Computed values

Within PBE, the (11-20) surface of Li<sub>3</sub>As (lithium arsenide) [P6/mmm, No. 191] (4.5 Å thick) is found to have a calculated band gap of 1.08 eV.